The (001) surface of GeSiO4 (P2/c) (4.7 Å film) was studied in DFT (PBE), where its E_vac − E_CBM equals 4.3 eV. Within r2SCAN+rVV10, Zr2Sn3Se10 (#12) (remark: doubtful: it includes the strain energy of another functional's geometry) is found to have a ΔEf of -0.8 eV per atom. Within DFT-LDA, C_{N} (site 1 of 2) in HfWN (#157) (C doping level: 11.1%) is found to have a density of states within about 0.4 eV of the Fermi energy of 0.307 states/eV per atom. Within DFT (PBEsol), the (110) face of BeCoNiGe (#216) (7.7 Å thin film) is found to have a calculated band-gap energy of 0.0 eV. Pb_{Si}^0 in Pb3Si2C (#119) (30-atom simulation cell, with respect to the elemental phases) was studied in r2SCAN meta-GGA, where its formation energy E_f equals 0.2 eV. The (010) face of TaW2 (#69) (11.5 Å thin film) was studied in DFT (PBEsol), where its density of states within about 0.2 eV of the Fermi energy equals 0.673 states/eV per atom. Within DFT (PBE), the (100) face of ordered Hf0.5Ti0.5O2 (#119) (5.8 Å thin film) (remark: doubtful: it includes the strain energy of another functional's geometry) is found to have a surface energy per unit area of 0.7 J/m². Se_{Br} in caesium silver indium bromide (Cs2AgInBr6) (#139) (on 1 of 18 sublattice sites) was studied in DFT (PBE) (remark: doubtful), where its net magnetic moment of the simulation cell (spin only) equals 0.334 μ_B and its maximum spin magnetic moment on a single atom equals 0.118 μ_B. The (100) face of MgCuO2 (#31) (6.6 Å thin film) was studied in DFT (PBE), where its E_vac − E_CBM equals 5.1 eV. Within DFT (PBE), the (100) face of YFe2Si2 (#139) (9.8 Å thin film) (remark: doubtful: it includes the strain energy of another functional's geometry) is found to have a surface energy per unit area of 2.4 J/m². Al2NP (#160) was studied in DFT (PBE), where its bulk elastic modulus equals 109 GPa. Ge_{Si}^0 (next to 2 Ge and 2 Si) in Ge2Si (#12) (36 atoms per supercell) was studied in HSEsol, where its calculated largest gap near EF equals 0.862 eV and its calculated E_LUMO − E_HOMO equals 0.862 eV. S_{As} (site 1 of 4) in ordered InP0.2As0.8 (#8) (on 1 of 12 sublattice sites) was studied in r2SCAN meta-GGA, where its a equals 7.481 Å, its b equals 4.308 Å, its c equals 17.59 Å, its average of the 4 shortest interatomic distances from the doping site equals 2.666 Å and its atomic volume change ΔΩ/Ω0 equals 0.586 %. Within DFT (PBE), zinc blende cadmium(II) telluride (#216) is found to have an a of 6.618 Å, a crystallographic density Dx of 5.499 g/cm3, an average nearest-neighbor distance of 2.866 Å and a minimum distance between any two atoms of 2.866 Å. Measurements on it find a = 6.482 Å and a density of 5.86 g/cm³ (300 K). Within r2SCAN meta-GGA, the (10-10) face of 2H-aluminum monophosphide (16.8 Å thin film) is found to have an E_vac − E_CBM of 3.8 eV. Within DFT (PBEsol), a sheet of CrSiTe3 is found to have a calculated largest gap near EF of 0.352 eV and a calculated E_LUMO − E_HOMO of 0.352 eV. Within DFT (PBE), the (11-20) face of CuGaPCl (#160) (7.7 Å thin film) is found to have a surface energy per unit area of 0.4 J/m². Ti2IrNiSi2 (Pmn21) was studied in r2SCAN meta-GGA, where its volume equals 14 Å³ per atom. The (110) face of zinc blende gallium monoarsenide (12.2 Å thin film) was studied in DFT (PBE), where its E_vac − E_CBM equals 4.1 eV. Experiment gives the (110) surface of GaAs (F-43m) an electron affinity of 4.07 eV (single crystal, (110) face, photoelectric threshold minus gap). Within DFT (PBE), Li_{i}^0 in ordered Hf0.75Zr0.25O2 (#121) (24 atoms per supercell) is found to have a net magnetic moment of the simulation cell (spin only) of 1 μ_B. Al substituting for Te (3-fold site) in Te6O11Br2 (Cmcm) (1 in 12) was studied in r2SCAN+rVV10, where its net magnetic moment of the simulation cell (spin only) equals 0.998 μ_B and its maximum spin magnetic moment on a single atom equals 0.109 μ_B. Within DFT (PBEsol), the (10-10) face of wurtzite zinc monosulfide (#186) (13.1 Å thin film) is found to have a calculated lowest direct bandgap of 2.235 eV. Measurements on bulk ZnS (2H, P63mc) find a band gap of 3.91 eV (2 K, gap at Gamma). The (010) face of TiTaAl4 (#38) (7.9 Å thin film) was studied in optB88-vdW (remark: doubtful: it includes the strain energy of another functional's geometry), where its surface energy per unit area equals 1.8 J/m². VMoCo2Si2 (#31) was studied in DFT-LDA, where its calculated band-gap energy equals 0.0 eV.